Relaxed structures from a DFT study of these cases:
- N on O's site with added H near the interface of amorphous Al2O3 on ZnO(11-20)
- N on O's site near the interface of amorphous Al2O3 on ZnO(11-20)

They can include metastable forms and reference structures, such as a clean host or a free molecule. Learned potentials proposed many of the starting structures, and made any amorphous part.

A periodic cell (Al50NO138Zn64, charge +2, net moment 3 μB), relaxed in r2SCAN:
253
Lattice="11.2082 0 0 0 10.4233 0 0 0 24.4161" pbc="T T T"
Zn 7.538 2.576 0.33
O 3.93 7.172 0.517
O 9.626 1.774 0.588
Zn 3.82 5.174 0.607
O 7.555 10.071 0.604
Zn 9.55 10.219 0.59
Zn 1.868 2.631 0.805
O 1.868 4.626 0.757
O 9.46 7.276 0.841
Zn 1.974 7.918 0.756
Zn 7.634 7.952 0.81
O 1.994 9.814 0.841
Zn 3.737 0.086 0.931
O 3.784 2.095 0.856
O 7.62 4.486 0.869
Zn 9.348 5.254 0.934
O 6.71 2.067 2.233
Zn 4.811 7.816 2.245
Zn 6.716 0.109 2.325
Zn 10.34 2.533 2.27
O 4.737 4.66 2.281
Zn 6.618 5.232 2.303
O 4.865 9.802 2.343
O 10.366 9.789 2.346
O 1.026 1.972 2.392
Zn 4.869 2.688 2.409
O 10.415 4.53 2.384
O 1.118 7.196 2.432
O 6.679 7.206 2.352
Zn 10.474 7.829 2.427
Zn 1.023 10.407 2.373
Zn 1.045 5.245 2.465
O 9.47 1.973 3.941
Zn 7.609 2.618 3.881
O 7.585 4.603 3.918
O 3.91 7.212 3.903
O 7.607 9.796 3.929
O 3.897 1.974 3.958
Zn 2.016 2.576 3.989
O 2.023 4.558 4.002
Zn 3.865 5.237 3.952
Zn 9.47 5.177 4.005
O 9.484 7.157 3.996
Zn 2.043 7.844 4.025
Zn 7.624 7.814 3.971
O 2.022 9.814 3.999
Zn 3.896 10.414 3.962
Zn 9.476 10.418 3.976
O 6.71 1.964 5.529
O 4.824 4.575 5.545
Zn 4.834 7.802 5.544
O 1.091 1.953 5.61
Zn 4.839 2.593 5.572
Zn 10.43 2.568 5.559
O 10.431 4.548 5.591
Zn 1.088 5.181 5.623
Zn 6.686 5.207 5.558
O 1.102 7.162 5.621
O 6.702 7.181 5.598
Zn 10.438 7.783 5.6
O 4.84 9.777 5.566
O 10.418 9.766 5.593
Zn 1.077 10.401 5.611
Zn 6.704 10.407 5.569
Zn 7.667 2.564 7.142
O 7.649 4.54 7.129
O 3.913 1.936 7.176
O 9.525 1.917 7.193
Zn 2.04 2.562 7.226
O 2.04 4.539 7.219
Zn 3.897 5.179 7.18
Zn 9.52 5.157 7.232
O 9.508 7.138 7.212
O 3.915 7.159 7.17
Zn 2.04 7.768 7.242
Zn 7.644 7.77 7.222
O 2.028 9.75 7.215
O 7.631 9.757 7.201
Zn 3.892 10.385 7.169
Zn 9.509 10.364 7.237
O 6.746 1.924 8.768
Zn 10.475 2.513 8.81
Zn 4.88 2.565 8.77
O 4.852 4.537 8.78
O 10.46 4.487 8.824
Zn 6.724 5.138 8.757
Zn 10.464 7.722 8.822
Zn 4.869 7.754 8.785
O 4.878 9.737 8.754
Zn 1.089 10.366 8.835
Zn 6.722 10.389 8.827
O 1.144 1.916 8.864
Zn 1.115 5.122 8.863
O 1.122 7.109 8.863
O 6.735 7.115 8.86
O 10.425 9.71 8.871
O 7.679 4.454 10.303
Zn 3.878 10.365 10.334
O 9.598 1.811 10.443
O 3.991 1.917 10.381
Zn 7.73 2.48 10.379
Zn 3.918 5.116 10.412
O 9.553 7.03 10.411
O 3.951 7.096 10.392
N 7.684 9.64 10.374
O 2.04 9.69 10.39
Zn 2.118 2.528 10.486
O 2.05 4.515 10.47
Zn 9.552 5.039 10.496
Zn 2.084 7.723 10.461
Zn 7.693 7.685 10.496
Zn 9.592 10.262 10.578
O 4.909 9.692 11.858
O 6.807 1.782 12.037
Zn 10.662 2.352 12.024
O 4.921 4.489 12.045
Zn 6.821 5.052 11.986
Zn 4.874 7.695 12.026
O 1.33 1.761 12.137
Zn 4.902 2.475 12.051
O 10.548 4.323 12.063
Zn 10.476 7.574 12.069
Zn 1.174 5.07 12.214
O 6.728 7.029 12.233
O 1.228 7.133 12.224
O 10.543 9.57 12.185
Zn 1.217 10.221 12.151
Zn 6.743 10.191 12.252
O 8.039 4.099 13.091
O 8.124 9.209 13.126
O 9.23 6.474 13.174
O 2.688 9.377 13.193
O 9.325 1.501 13.405
O 3.754 1.585 13.362
Al 7.784 2.427 13.418
O 2.496 4.15 13.35
O 3.77 6.756 13.382
Al 4.159 10.304 13.473
Al 9.682 4.798 13.638
Al 4.031 5 13.555
Al 7.866 7.514 13.571
Al 2.302 7.725 13.576
Al 2.204 2.39 13.761
Al 9.618 9.92 13.9
O 0.577 2.865 14.338
O 0.214 5.529 14.342
O 5.678 10.013 14.268
O 11.129 0.242 14.596
Al 10.409 1.93 14.841
O 6.81 2.008 14.812
O 4.928 4.214 14.835
O 9.934 8.312 14.819
O 9.52 3.686 15.071
O 1.372 8.104 15.08
Al 11.151 7.056 15.151
Al 1.273 4.333 15.306
O 7.507 7.322 15.315
Al 6.82 0.284 15.368
O 8.57 10.374 15.49
O 2.475 0.34 15.702
O 2.523 2.969 15.742
O 2.723 5.537 15.701
Al 1.018 9.845 15.711
Al 6.168 3.229 15.938
Al 3.783 4.15 16.235
O 6.875 4.864 16.241
O 4.958 7.732 16.304
Al 8.964 7.783 16.27
Al 6.284 6.528 16.418
O 10.141 1.805 16.602
O 10.297 6.642 16.635
Al 9.96 3.562 16.784
Al 3.177 1.502 16.852
O 4.657 2.686 16.916
O 0.358 4.35 16.882
O 6.317 0.072 17.027
Al 3.428 6.746 16.966
Al 9.453 0.173 17.083
O 11.106 9.734 17.204
O 7.275 2.749 17.348
O 4.554 5.382 17.441
Al 5.018 9.121 17.627
O 1.726 6.83 17.726
O 8.706 8.803 17.665
O 3.944 0.075 17.867
Al 7.424 4.588 17.906
Al 0.184 5.915 17.978
O 7.199 6.599 17.987
O 9.188 4.433 18.148
Al 7.005 1.256 18.21
O 2.143 1.615 18.414
O 3.885 7.885 18.409
O 8.661 0.742 18.614
O 2.77 4.174 18.856
Al 7.588 8.099 18.868
Al 11.117 9.055 18.864
Al 4.497 4.512 19.019
Al 1.316 3.062 19.088
O 10.692 7.331 19.116
Al 2.363 7.669 19.149
O 6.147 9.124 19.134
Al 2.829 0.167 19.199
O 6.255 4.191 19.219
O 1.64 9.264 19.317
O 10.854 2.397 19.364
O 0.386 4.767 19.41
Al 9.967 3.961 19.738
O 6.276 1.486 19.905
Al 9.668 1.273 20.077
O 10.387 9.968 20.205
O 8.637 2.795 20.337
Al 5.716 10.269 20.441
Al 6.95 3.141 20.494
O 2.172 6.66 20.493
O 8.152 7.735 20.501
Al 9.806 6.975 20.618
Al 2.311 4.821 20.656
O 3.911 10.324 20.666
O 4.18 4.742 20.771
O 1.763 3.05 20.865
O 9.469 5.249 20.894
O 6.865 4.395 21.79
O 11.012 7.615 21.782
O 6.629 9.659 21.837
O 10.107 1.202 21.99
Al 10.864 9.965 21.97
O 1.366 0.193 22.054
Al 5.266 5.095 22.091
O 5.442 6.856 22.147
Al 1.592 7.095 22.147
Al 7.088 7.793 22.109
Al 1.647 1.999 22.211
Al 3.125 10.129 22.338
O 1.829 5.274 22.365
Al 8.612 4.962 22.45
O 2.908 8.287 22.551
O 3.295 1.599 22.738
O 8.436 6.774 22.813
O 8.733 3.337 23.139
Al 10.103 2.303 23.373
Al 4.56 7.933 23.405
O 10.157 9.23 23.448
O 0.657 2.808 23.504
O 4.643 4.186 23.51
Al 10.217 7.364 23.546
O 10.288 5.296 23.601
O 4.503 9.821 23.579
Al 6.348 10.163 23.605
O 6.126 1.574 23.655
Al 4.558 2.41 23.679
Al 0.84 5.053 23.765
O 6.379 8.26 23.817
O 0.855 6.973 23.926

A periodic cell (Al50NO138Zn64, charge +3), relaxed in r2SCAN:
253
Lattice="11.2082 0 0 0 10.4233 0 0 0 24.4161" pbc="T T T"
Zn 7.509 2.719 0.226
O 3.891 7.178 0.506
O 9.644 1.783 0.554
Zn 3.785 5.175 0.582
O 7.523 10.074 0.603
Zn 9.512 10.247 0.584
Zn 1.812 2.632 0.737
O 7.511 4.614 0.704
O 3.742 2.123 0.813
O 1.815 4.637 0.76
Zn 1.952 7.947 0.788
O 1.956 9.847 0.786
Zn 3.7 0.115 0.901
O 9.408 7.316 0.85
Zn 7.574 7.97 0.855
Zn 9.25 5.287 0.958
O 6.671 2.11 2.191
Zn 10.293 2.557 2.236
Zn 6.586 5.229 2.24
Zn 4.764 7.827 2.24
Zn 0.974 0.014 2.314
Zn 6.672 0.16 2.295
O 4.676 4.68 2.266
O 4.827 9.817 2.303
O 10.327 9.807 2.347
O 0.987 2.001 2.354
Zn 4.831 2.714 2.367
O 10.357 4.552 2.387
O 1.061 7.206 2.433
O 6.62 7.224 2.389
Zn 10.419 7.851 2.44
Zn 0.989 5.252 2.469
Zn 7.563 2.674 3.826
Zn 3.832 0.015 3.882
Zn 9.412 0.021 3.947
O 3.849 2 3.927
O 9.418 1.999 3.926
Zn 1.969 2.598 3.943
O 7.526 4.644 3.936
Zn 3.82 5.259 3.928
O 3.849 7.235 3.907
O 7.553 9.812 3.897
O 1.976 4.576 4.012
Zn 9.405 5.204 3.992
O 9.415 7.185 4.017
Zn 7.552 7.832 3.99
Zn 1.981 7.866 4.014
O 1.96 9.835 3.963
Zn 0.977 0.005 5.532
Zn 6.632 0.036 5.485
O 6.655 2.011 5.506
Zn 4.788 2.646 5.515
Zn 10.375 2.611 5.518
Zn 6.638 5.252 5.546
Zn 4.774 7.835 5.527
O 4.78 9.805 5.491
O 1.029 1.98 5.583
O 4.776 4.62 5.554
O 10.367 4.585 5.611
Zn 1.03 5.2 5.606
O 1.014 7.178 5.615
Zn 10.356 7.807 5.605
O 10.331 9.785 5.595
O 6.646 7.23 5.693
Zn 3.731 0.044 6.98
O 3.842 2.011 7.144
Zn 7.641 2.565 7.076
O 1.911 9.758 7.149
O 7.587 9.869 7.147
Zn 9.476 0.001 7.23
O 9.498 1.97 7.206
Zn 1.959 2.6 7.182
O 1.981 4.568 7.229
O 7.602 4.576 7.16
Zn 3.842 5.184 7.171
Zn 9.48 5.191 7.239
O 3.851 7.16 7.167
Zn 1.973 7.783 7.194
Zn 7.603 7.925 7.225
O 9.402 7.179 7.27
Zn 6.514 0.049 8.643
O 4.647 9.836 8.567
O 6.704 1.993 8.787
Zn 4.774 2.53 8.758
Zn 10.461 2.546 8.8
O 4.793 4.537 8.821
Zn 6.679 4.766 8.794
Zn 10.448 7.748 8.804
Zn 4.64 7.866 8.766
Zn 1.101 10.367 8.794
O 1.123 1.919 8.873
O 10.425 4.515 8.851
Zn 1.093 5.138 8.872
O 1.098 7.127 8.864
O 10.396 9.734 8.886
O 6.589 7.843 9.261
N 6.805 9.098 10.119
Zn 3.885 10.365 10.253
Zn 7.718 2.437 10.405
O 7.667 4.463 10.379
O 3.92 7.065 10.423
Zn 2.071 7.719 10.438
O 2.058 9.698 10.399
O 9.586 1.795 10.466
O 4.006 1.882 10.455
Zn 2.116 2.515 10.465
O 2.044 4.494 10.482
Zn 9.56 5.039 10.531
Zn 3.908 5.088 10.487
O 9.636 7.053 10.46
Zn 9.955 10.33 10.646
Zn 7.916 7.657 10.927
O 5.65 9.282 11.051
Zn 10.68 2.371 12.041
Zn 4.964 7.514 12.016
O 6.803 1.727 12.062
O 1.348 1.768 12.147
Zn 4.894 2.441 12.136
O 10.586 4.323 12.079
Zn 6.817 5.008 12.105
Zn 10.585 7.541 12.123
O 4.911 4.464 12.153
Zn 1.202 5.077 12.206
O 1.305 7.128 12.226
Zn 1.341 10.227 12.182
O 10.641 9.537 12.259
O 6.803 6.96 12.408
Zn 6.576 10.216 12.539
O 8.105 4.052 13.108
O 8.139 9.203 13.069
O 2.918 9.346 13.12
O 9.301 6.443 13.162
O 9.369 1.48 13.405
Al 7.82 2.388 13.418
O 2.482 4.208 13.422
O 3.827 6.748 13.437
O 3.716 1.607 13.456
Al 2.369 7.724 13.559
Al 2.182 2.463 13.742
Al 9.739 4.771 13.674
Al 4.039 5.001 13.706
Al 8.014 7.522 13.716
Al 9.624 9.899 13.945
Al 3.833 0.014 14.175
O 0.566 2.887 14.333
O 5.569 10.068 14.259
O 0.224 5.545 14.388
O 11.186 0.227 14.616
O 6.789 1.992 14.774
Al 10.426 1.917 14.856
O 9.785 8.261 14.86
O 4.925 4.221 14.975
O 1.34 8.122 15.005
O 9.552 3.666 15.118
Al 11.079 7.081 15.168
Al 1.32 4.354 15.311
O 7.459 7.216 15.337
Al 6.829 0.292 15.38
O 8.588 0.022 15.472
O 2.688 0.186 15.586
O 2.522 2.879 15.743
Al 1.06 9.806 15.713
O 2.774 5.496 15.764
Al 6.147 3.203 15.923
O 4.937 7.74 16.311
O 6.95 4.787 16.374
Al 3.712 4.071 16.473
Al 6.241 6.439 16.503
Al 8.795 7.549 16.53
O 10.239 1.781 16.622
O 10.319 6.598 16.68
Al 10.083 3.536 16.805
Al 3.236 1.462 16.884
O 4.712 2.55 16.869
O 0.452 4.34 16.922
Al 3.488 6.742 16.997
O 6.328 10.394 17.006
Al 9.522 0.151 17.081
O 0.031 9.74 17.185
O 7.284 2.558 17.298
O 4.728 5.458 17.452
O 1.798 6.848 17.744
O 8.923 8.883 17.706
Al 5.06 9.072 17.667
O 3.935 0.002 17.848
O 7.404 6.924 17.807
Al 7.527 4.207 17.915
Al 0.26 5.929 18.006
O 9.271 4.369 18.158
Al 7.009 1.123 18.256
O 2.124 1.514 18.352
O 2.984 3.972 18.36
O 3.979 7.837 18.501
O 8.7 0.735 18.609
Al 11.127 9.011 18.839
Al 7.698 8.292 18.898
Al 1.428 3.049 18.986
Al 4.565 4.522 18.995
O 10.725 7.279 19.138
Al 2.835 0.118 19.21
O 6.312 4.133 19.21
Al 2.428 7.669 19.195
O 6.212 9.237 19.155
O 1.657 9.229 19.313
O 10.944 2.417 19.379
O 0.583 4.761 19.434
Al 10.05 3.952 19.779
O 6.304 1.485 19.938
Al 9.721 1.272 20.064
O 10.414 9.954 20.156
O 8.676 2.805 20.265
O 2.145 6.684 20.533
O 8.174 7.779 20.495
Al 5.72 10.3 20.509
Al 7.002 3.119 20.56
O 4.087 4.8 20.666
Al 2.191 4.882 20.747
Al 9.801 6.99 20.659
O 3.92 10.316 20.66
O 1.932 3.066 20.756
O 9.546 5.244 20.912
O 6.829 4.418 21.771
O 11.014 7.702 21.779
O 10.109 1.175 21.931
O 6.649 9.667 21.862
Al 10.868 9.931 21.941
O 1.371 0.204 21.973
Al 5.217 5.115 22.029
Al 1.665 2.011 22.127
O 5.416 6.874 22.107
Al 7.078 7.803 22.123
Al 1.556 7.154 22.187
Al 3.113 10.14 22.343
O 1.749 5.307 22.403
Al 8.649 4.967 22.505
O 2.894 8.307 22.551
O 3.292 1.595 22.694
O 8.468 6.81 22.756
O 8.743 3.302 23.044
Al 10.093 2.28 23.324
O 0.655 2.784 23.409
O 4.552 4.204 23.425
Al 4.548 7.94 23.407
O 10.136 9.264 23.447
O 6.104 1.6 23.613
Al 4.533 2.428 23.644
O 10.243 5.333 23.622
Al 10.171 7.414 23.576
O 4.498 9.83 23.566
Al 6.337 10.181 23.619
Al 0.777 5.13 23.817
O 6.358 8.243 23.814
O 0.814 7.024 23.941

A periodic cell (Al50NO138Zn64, charge +3), relaxed in r2SCAN:
253
Lattice="11.2082 0 0 0 10.4233 0 0 0 24.4161" pbc="T T T"
Zn 7.507 2.717 0.215
O 9.649 1.784 0.549
O 3.887 7.177 0.493
Zn 3.782 5.175 0.576
O 7.526 10.075 0.587
Zn 9.516 10.249 0.578
Zn 1.815 2.631 0.736
O 7.517 4.614 0.683
O 3.744 2.121 0.811
O 1.816 4.633 0.754
O 9.415 7.312 0.845
Zn 1.951 7.945 0.776
Zn 7.584 7.965 0.82
O 1.957 9.846 0.781
Zn 3.7 0.114 0.899
Zn 9.255 5.283 0.954
O 6.676 2.109 2.183
Zn 10.298 2.554 2.233
Zn 6.586 5.218 2.22
Zn 4.766 7.825 2.217
Zn 0.977 0.011 2.311
Zn 6.676 0.159 2.278
O 4.679 4.675 2.256
O 6.618 7.213 2.34
O 4.831 9.815 2.297
O 10.33 9.806 2.34
O 0.991 1.997 2.351
Zn 4.834 2.71 2.363
O 10.362 4.55 2.381
O 1.066 7.202 2.425
Zn 10.429 7.85 2.427
Zn 0.994 5.249 2.463
Zn 7.573 2.667 3.818
Zn 3.838 0.009 3.881
Zn 9.419 0.017 3.943
O 3.855 1.992 3.923
O 9.426 1.994 3.923
Zn 1.975 2.592 3.94
O 7.537 4.636 3.912
Zn 3.825 5.255 3.918
O 3.855 7.23 3.882
Zn 7.561 7.828 3.913
O 7.558 9.81 3.881
O 1.982 4.569 4.003
Zn 9.413 5.202 3.987
O 9.423 7.185 4.008
Zn 1.995 7.864 3.998
O 1.965 9.832 3.958
Zn 0.991 0.005 5.534
Zn 6.631 0.049 5.462
O 6.664 2.018 5.504
Zn 4.789 2.637 5.515
Zn 10.382 2.606 5.517
O 4.774 4.61 5.543
Zn 6.64 5.214 5.528
Zn 4.768 7.831 5.507
O 4.787 9.801 5.493
O 1.038 1.978 5.583
O 10.376 4.581 5.603
Zn 1.043 5.185 5.602
O 1.038 7.164 5.596
O 6.636 7.198 5.593
Zn 10.402 7.806 5.576
O 10.341 9.783 5.59
Zn 3.746 0.041 6.996
Zn 7.725 7.937 6.954
O 3.854 2.005 7.146
Zn 7.64 2.553 7.093
O 3.842 7.144 7.133
O 1.924 9.748 7.144
O 7.605 9.853 7.106
Zn 9.497 0.012 7.232
O 9.506 1.977 7.208
Zn 1.97 2.594 7.187
O 1.985 4.563 7.23
O 7.608 4.572 7.152
Zn 3.852 5.164 7.172
Zn 9.492 5.173 7.238
O 9.453 7.168 7.25
Zn 1.959 7.772 7.192
O 4.649 9.827 8.589
Zn 6.519 10.406 8.647
Zn 4.543 7.892 8.745
O 6.723 1.92 8.791
Zn 4.8 2.501 8.768
Zn 10.471 2.562 8.805
O 4.818 4.515 8.805
Zn 6.697 4.801 8.795
Zn 10.438 7.745 8.834
Zn 1.142 10.36 8.803
O 1.126 1.914 8.87
O 10.427 4.533 8.864
Zn 1.103 5.138 8.878
O 1.101 7.13 8.874
O 10.418 9.733 8.875
O 6.597 7.734 9.122
N 6.971 8.778 9.802
Zn 7.721 2.428 10.408
O 7.673 4.444 10.373
O 3.962 7.047 10.398
Zn 2.106 7.716 10.442
O 2.083 9.694 10.406
Zn 3.963 10.32 10.373
O 9.601 1.797 10.463
O 4.017 1.874 10.454
Zn 2.139 2.501 10.455
O 2.071 4.487 10.47
Zn 3.942 5.077 10.478
Zn 9.542 5.08 10.538
O 9.617 7.093 10.499
Zn 10.025 10.35 10.635
Zn 8.013 7.902 11.194
O 5.466 9.333 11.235
Zn 10.689 2.383 12.034
Zn 4.969 7.606 12.048
O 6.815 1.734 12.07
O 1.355 1.773 12.143
Zn 4.904 2.436 12.13
O 10.601 4.335 12.068
O 4.937 4.457 12.143
Zn 6.844 5.042 12.096
Zn 10.631 7.523 12.133
Zn 1.225 5.063 12.188
O 1.333 7.113 12.225
Zn 1.364 10.23 12.184
O 10.659 9.535 12.255
O 6.814 6.963 12.472
Zn 6.519 10.224 12.544
O 8.152 9.172 12.99
O 8.124 4.054 13.097
O 9.323 6.439 13.178
O 2.891 9.346 13.161
O 9.374 1.475 13.401
Al 7.827 2.395 13.419
O 2.498 4.213 13.418
O 3.836 6.749 13.43
O 3.72 1.606 13.459
Al 2.372 7.713 13.577
Al 2.191 2.47 13.736
Al 9.756 4.762 13.669
Al 4.065 5.003 13.677
Al 8.047 7.512 13.778
Al 9.63 9.908 13.919
Al 3.832 0.015 14.188
O 0.573 2.889 14.329
O 5.566 10.08 14.305
O 0.227 5.541 14.395
O 11.182 0.223 14.617
O 6.796 2.011 14.78
O 9.757 8.259 14.833
Al 10.433 1.917 14.851
O 4.923 4.236 14.977
O 1.321 8.114 15.01
O 9.556 3.66 15.116
Al 11.055 7.08 15.156
Al 1.321 4.358 15.318
O 8.573 0.009 15.448
Al 6.82 0.315 15.398
O 7.454 7.223 15.378
O 2.681 0.192 15.599
O 2.523 2.887 15.745
Al 1.058 9.804 15.713
O 2.761 5.505 15.781
Al 6.147 3.218 15.924
O 4.933 7.748 16.322
O 6.947 4.798 16.378
Al 3.712 4.083 16.466
Al 6.225 6.441 16.524
O 10.228 1.772 16.615
Al 8.778 7.526 16.574
O 10.31 6.6 16.677
Al 10.075 3.528 16.807
Al 3.234 1.473 16.886
O 4.712 2.565 16.872
O 0.446 4.333 16.929
Al 3.476 6.749 17.004
O 6.334 10.41 17.027
Al 9.508 0.142 17.069
O 0.015 9.731 17.18
O 7.288 2.573 17.302
O 4.725 5.468 17.459
O 8.901 8.883 17.712
Al 5.053 9.082 17.672
O 1.786 6.856 17.752
O 7.399 6.904 17.84
O 3.936 0.016 17.853
Al 7.524 4.223 17.921
Al 0.254 5.929 18.006
O 9.27 4.376 18.157
Al 7.014 1.143 18.262
O 2.116 1.52 18.349
O 2.977 3.98 18.363
O 3.966 7.848 18.504
O 8.701 0.738 18.605
Al 11.121 9.014 18.838
Al 7.684 8.292 18.912
Al 1.421 3.055 18.979
Al 4.561 4.52 18.995
O 10.712 7.282 19.134
Al 2.828 0.127 19.209
O 6.308 4.136 19.214
Al 2.418 7.677 19.199
O 6.196 9.227 19.165
O 1.649 9.237 19.313
O 10.938 2.422 19.372
O 0.576 4.766 19.438
Al 10.045 3.956 19.779
O 6.301 1.489 19.941
Al 9.719 1.274 20.058
O 10.408 9.955 20.156
O 8.671 2.806 20.261
O 2.141 6.686 20.532
O 8.171 7.783 20.505
Al 5.712 10.304 20.508
Al 7 3.123 20.563
O 1.926 3.067 20.749
O 4.083 4.799 20.666
Al 2.189 4.882 20.74
Al 9.797 6.989 20.657
O 3.912 10.323 20.66
O 9.535 5.245 20.911
O 6.825 4.421 21.773
O 11.01 7.694 21.777
O 10.109 1.18 21.928
O 6.645 9.672 21.856
Al 10.865 9.937 21.939
O 1.366 0.209 21.973
Al 5.213 5.117 22.027
Al 1.66 2.017 22.123
O 5.411 6.876 22.1
Al 7.074 7.805 22.119
Al 1.553 7.149 22.186
Al 3.106 10.145 22.342
O 1.751 5.303 22.398
Al 8.64 4.968 22.508
O 2.886 8.311 22.546
O 3.285 1.601 22.694
O 8.459 6.81 22.763
O 8.738 3.298 23.035
Al 10.092 2.284 23.32
O 0.652 2.797 23.405
O 4.551 4.205 23.423
Al 4.541 7.943 23.396
O 10.139 9.263 23.442
O 6.1 1.602 23.607
Al 4.53 2.429 23.641
O 10.241 5.328 23.615
Al 10.175 7.41 23.569
O 4.493 9.834 23.56
Al 6.333 10.184 23.61
Al 0.775 5.114 23.808
O 6.349 8.248 23.804
O 0.812 7.016 23.937
